r2SCAN predicts that hexagonal Ca2Cu3Ga (P63/mmc) has a N(E) within ~0.4 eV of E_F of 0.430 states/eV per atom.
r²SCAN+D3(BJ) predicts that a neutral S-on-Se antisite in Ta2ReS5Se (Cm) (36-atom cell) has a N(E) within ~0.4 eV of E_F of 0.382 states/eV per atom.
MS0 predicts that Co2Si (Pnma) has a N(E) within ~0.4 eV of E_F of 0.509 states/eV per atom, a spin polarization around the Fermi energy of 27.66 % and a highest spin magnetic moment among all atomic sites of 0.926 μ_B.
r2SCAN predicts that a neutral Pd self-interstitial (Pd_{i}) in rhombohedral PdNi3Se6 (R3) (30-atom cell) has a N(E) within ~0.4 eV of E_F of 0.569 states/eV per atom.